{"formula": "TiAlN2", "sg": "I4_1/amd, no. 141", "case": "V_N–S complex", "xc": "r2SCAN+rVV10 on rescaled r2SCAN geometries", "remark": "not checked against measurements; the small cell strains the interstitial, raising its energy", "common logarithm of the vacancy content per matrix atom that puts half of the S in S–vacancy complexes at 100 °C": -87.7, "common logarithm of the vacancy content per matrix atom that puts half of the S in S–vacancy complexes at 400 °C": -48.6, "common logarithm of the vacancy content per matrix atom that puts half of the S in S–vacancy complexes at 800 °C": -30.4}
{"formula": "Ti2N", "sg": "P4_2/mnm, no. 136", "case": "V_N–S complex", "xc": "PBEsol on rescaled r2SCAN geometries", "remark": "not checked against measurements; the lowest interstitial has a host atom off its site, which may take a high barrier to reach; in the undisturbed crystal it would dissolve less, bind to vacancies more strongly and perhaps move faster", "common logarithm of the vacancy content per matrix atom that puts half of the S in S–vacancy complexes at 100 °C": -26.8, "common logarithm of the vacancy content per matrix atom that puts half of the S in S–vacancy complexes at 400 °C": -14.7, "common logarithm of the vacancy content per matrix atom that puts half of the S in S–vacancy complexes at 800 °C": -9.0}